Crystal	Symmetry	System	Theory	Remark	Result
In4GaP2As3	C2	(100) surface, 14.0 Å film	HISS	-	computed lowest direct bandgap 1.758 eV
(100) CaBiS2Cl surface	C2/m, No. 12	13.2 Å thick	DFT-PBEsol	-	surface energy σ 0.40 J/m²
(10-10) Ti3TaSn2 surface	P-3m1, No. 164	4.0 Å thick	EV93	-	near-Fermi-level density of states (DOS, window half-width ≈ 0.2 eV) 1.682 states/eV per atom
(11-20) B5SbAs4 surface	R3m, No. 160	6.9 Å thick	DFT-HSE06	-	computed band gap 1.12 eV
Au2Rh2Ge2Se5S3	Cm	-	DFT-HSE06	-	mean bond length at the S site for 4-fold coordination 2.384 Å; mean bond length at the Se site for 4-fold coordination 2.552 Å
beta-WP2	-	carbon on the phosphorus site (C_P) (5-fold site), 4.17% C-doped	DFT-PBEsol	-	near-Fermi-level density of states (DOS, window half-width ≈ 0.4 eV) 0.202 states/eV per atom
BaCuSi2P3	P21/m	Al substituting for Si, 1 in 8	DFT-HSE06	-	computed largest energy gap near the Fermi level 0.783 eV; computed ε(lowest unoccupied) − ε(highest occupied) 0.000 eV
Al3GaC3	Pm	-	HLE16	-	hole effective mass mh* harmonically averaged over directions 0.677 m0; median of the optical transition energies 5.912 eV
(001) PdIn4 surface	P4/nbm, No. 125	11.6 Å thick	DFT-r2SCAN	doubtful	surface energy σ 0.49 J/m²
HfTi2C2N	I4mm, No. 107	neutral hydrogen interstitial (H_i), 30-atom simulation cell, with respect to the elemental phases	DFT-r2SCAN	-	formation energy 1.16 eV
Pd2AgGa	-	(110) film, about 8 Å thick, with Cu for the outermost Ag	DFT-PBEsol	-	electron work function 4.73 eV
IrWO5	Amm2	N substituting for O (next to 2 W), 5% N	DFT-r2SCAN	-	near-Fermi-level density of states (DOS, window half-width ≈ 0.4 eV) 0.241 states/eV per atom
monazite-type BiPO4	-	silicon on the phosphorus site (Si_P), 25% Si-doped	DFT-HSE06	-	computed ε(lowest unoccupied) − ε(highest occupied) 0.894 eV; net spin magnetic moment per cell 1 Bohr magnetons; maximum local spin moment 0.482 Bohr magnetons
NaVF4	P21/c	O substituting for F (site 3 of 4), 1 in 32	DFT-HSE06	doubtful: it includes the strain energy of another functional's geometry	substitution energy E_sub 1.80 eV
CdZn2S3	R3m, No. 160	gallium on the zinc site (Ga_Zn) (site 1 of 2), site fraction 1/8	r²SCAN+D3(BJ)	-	substitution energy E_sub 1.66 eV
YPdZn	P-62m	(10-10) surface, 6.2 Å film	DFT-HSE06	doubtful: it includes the strain energy of another functional's geometry	surface energy σ 1.34 J/m²
Cs2CoS2F	P-3m1, No. 164	neutral interstitial cobalt (Co_i), 24-atom simulation cell, with respect to the elemental phases	DFT-r2SCAN	doubtful	formation energy 1.40 eV
SnSi9	Cm, No. 8	aluminum on the silicon site (Al_Si) (site 4 of 5), site fraction 1/45	DFT-HSE06	doubtful	substitution energy E_sub 0.76 eV
(110) VMo surface	Fd-3m, No. 227	8.6 Å thick	DFT-r2SCAN	-	average nearest-neighbor distance 2.577 Å; z_max − z_min of the slab's atomic positions 6.368 Å; minimum interatomic distance 2.570 Å
(101) La3Ag2Zn surface	P4/mmm, No. 123	10.6 Å thick	DFT-HSE06	-	electron work function 2.91 eV
Y2CS	P6_3/mmc, No. 194	silicon on the carbon site (Si_C), site fraction 1/8	PBEsol0	doubtful: the cell isn't fully relaxed	computed largest energy gap near the Fermi level 0.794 eV; computed ε(lowest unoccupied) − ε(highest occupied) 0.794 eV
(100) Ga3N2P surface	C2, No. 5	15.2 Å thick	WC	-	valence band maximum below the vacuum level 5.58 eV
BaPbZr2O6	Imm2, No. 44	-	TASK	-	electron effective mass 0.63 m0
Au4CuInSn6	P1	neutral Sn vacancy (next to 4 Au and 2 Cu), 24-atom cell, from the pure elements	optB88-vdW	doubtful: it includes the strain energy of another functional's geometry	formation energy 0.89 eV
zircon-type YVO4	-	platinum on the vanadium site (Pt_V), 16.7% Pt-doped	MS-B86bl	-	net spin magnetic moment per cell 1.002 Bohr magnetons; maximum local spin moment 0.443 Bohr magnetons
Mg5Y6Bi	Immm	neutral Y vacancy (next to 2 Bi, 6 Mg and 6 Y), 24-atom cell, from the pure elements	MS-B86bl	doubtful: it includes the strain energy of another functional's geometry	formation energy 1.46 eV
BaCa2Au2	Cmc2_1, No. 36	neutral gold vacancy defect (Vac_Au) (7-fold site), 30-atom simulation cell, with respect to the elemental phases	MACE-MPA-0 (machine-learned potential)	-	formation energy 1.68 eV
Zr10AlSn5	Amm2, No. 38	distant pair	SCAN+rVV10	-	near-Fermi-level density of states (DOS, window half-width ≈ 0.4 eV) 0.576 states/eV per atom
B5N3PAs	Imm2, No. 44	neutral antisite phosphorus on the arsenic sublattice (P_As), periodic cell with 50 atoms	DFT-r2SCAN	-	mean outward NN displacement Δr around the defect -0.070 Å; largest displacement of a host atom 0.081 Å
Ni5Ga3	Cmmm, No. 65	-	r²SCAN+SOC	-	near-Fermi-level density of states (DOS, window half-width ≈ 0.4 eV) 0.453 states/eV per atom
(110) Ba3Ca surface	P4/mmm, No. 123	10.1 Å thick	DFT-HSE06	-	electron work function 2.42 eV
MoRh7	Fm-3m	neutral Mo-on-Rh antisite (next to 2 Mo and 10 Rh), 32-atom cell, Rh-rich	N12	doubtful: it includes the strain energy of another functional's geometry	formation energy 0.37 eV